ωB97M-V/C-PCM//B3LYP-D4 predicts that the aqueous cleavage of the Si-N bond of SiF-NH at a corner of the cage Si4(NH)6, whose other corners bear H (a cluster model of silicon nitride) by acid hydrolysis with H3O⁺ (3 further explicit waters, etchant at 1 mol/L, associative path) (remark: this method missed its lab check; ωB97M-V's Si-N barriers are far below those from measured etch rates) has a Gibbs energy of activation at 25 °C taken as the largest increase from the reactants or any preceding minimum of 10.8 kJ mol⁻¹ and a log10 of the per-bond transition state theory rate in s⁻¹ at 25 °C in 1 M etchant of 10.9.
PBEsol + Landauer transport gives S at the [1-10]-tilt Σ3 (112) coherent twin boundary in body-centered cubic Mo (substitutional (Mo replaced), solute loading 8.22 atoms per nm²) (remark: the same calculation in r2SCAN missed its lab check on pure metals' clean boundaries; the solute changed the boundary's structure; may not be converged) a segregation-induced change in GB specific resistance of 0.546 fΩ m², a Sharvin-corrected specific resistance of 1.19 fΩ m², a mean electron reflectivity of 59.7 % and a ballistic Landauer conductance per unit area of 0.4999 ×10¹⁵ S/m².
B3LYP-D4/C-PCM predicts that the aqueous cleavage of the B-N bond of B(OH)2-NHBH2 (a cluster model of boron nitride) by HF with H3O⁺ (3 more waters included explicitly, 1 mol dm⁻³ etchant with its components already associated, proceeds associatively) (remark: this method missed its lab check) has a Gibbs energy change at 25 °C on going from the structure at the foot of the ωB97M-V barrier to the one at its top of 61.8 kJ mol⁻¹.
r²SCAN with a full core hole gives an O atom (neighbours Zn at 1.93 Å (which has 5 O), Zn at 1.99 Å (4 O), In at 2.09 Å (6 O), Zn at 2.33 Å (5 O)) in amorphous InGaZnO4 (defect-free, quenched sample 5, 1 eV broadening, energy scale calibrated to ZnO's measured peak) (remark: such values missed their lab check; a learned potential made the glass) an O K-edge absorption onset at a cross section of 0.25 Mb of 531.78 eV, an intensity-weighted mean energy of the O K-edge absorption (528–548 eV) of 538.42 eV, a location of the 1st of 3 maxima in the O K-edge absorption cross-section of 534.7 eV, an E_peak (O K-edge XAS, 2nd of 3 peaks) of 538.1 eV and an energy of the 3rd of 3 absorption maxima at the oxygen K edge of 541.6 eV.